zinc-blende gallium monophosphide (F$\bar{4}$3m), magnesium–hydrogen defect pair (Mg$_\text{Ga}$–H$_\text{i}$), charge -1, spin 1/2, about Cs symmetry, nucleus: Ga with 4 P at 2.32 to 2.37 Å, 7.76 Å from the atom with the most spin | DD-PBE0 on HSE06 geometries (remark: this charge is never the stable one) | local spin population from Voronoi analysis: 0.018 electrons
β-gallium sesquioxide (C2/m), bromine-for-oxygen substitution (Br$_\text{O}$), charge +2, spin 1/2, on the O site with 3 Ga at a mean 1.91 Å, about C1 symmetry, nucleus: Ga with 5 O at 1.90 to 2.05 Å and 1 Br at 2.64 Å, 4.91 Å from the atom with the most spin | DD-PBE0 on HSE06 geometries (remark: this charge is never the stable one) | ⁶⁹Ga nuclear quadrupole coupling eQV_zz/h: 17.0 MHz | local spin population from Voronoi analysis: 0.013 electrons
NiSi (Pnma), added Al atom, having taken the site of one Ni, which it pushed off | r2SCAN | QTAIM atomic charge q(Al): 2.12 e | Al site moment, m(Al): 0 μB | relaxation volume ΔV$_{rel}$: 20.4 Å3 | d$_{min}$(Al-Ni): 2.37 Å | d$_{min}$(Al-Si): 2.45 Å
clean Cu$_2$O(111) surface, C atom (bonded to 2 H and 2 C; one of 2 alike) of intact adsorbed Ru(EtCp)2, coverage 0.81 × 10¹⁴ cm⁻² | r2SCAN ΔSCF on r2SCAN+rVV10 geometries (remark: its lab check passed, but had no case like this; another termination may be more stable; the surface is metastable, as it has a lower form) | C 1s core-level binding energy (CLBE, from the surface's pre-adsorption vacuum level, aligned to one measured peak): 290.26 eV